Simulation summary

alpha-GaN, complex formed by O on the N site and Mn on the Ga site, charge +1, spin 2, about Cs symmetry, nucleus: Ga with 4 N at 1.94 to 1.97 Å, 3.18 Å from the atom with the most spin, mean of 2 alike by r2SCAN on HSE06 geometries (remark: the isotropic part lacks core polarization; in a test radical the isotropic part was over 25% off the all-electron value) → ⁶⁹Ga isotropic hyperfine coupling 19.9 MHz, ⁶⁹Ga anisotropic hyperfine parameter b (A∥ = a + 2b) 1.31 MHz